Computed values

r²SCAN-D4//ωB97X-D3(BJ) predicts that gas-phase CHF2OCH3 fragmentation yielding CHF2O and CH3 (parent molecule: difluoromethyl methyl ether) (remark: not checked against measurements) has a 0 K bond dissociation energy of 3.54 eV.
CCSD(T)//ωB97X-D3(BJ) predicts that the gas-phase dissociation AlMe3(NH3) → AlMe2(NH3) + CH3 (remark: not checked against measurements) has a 0 K bond dissociation energy of 3.66 eV.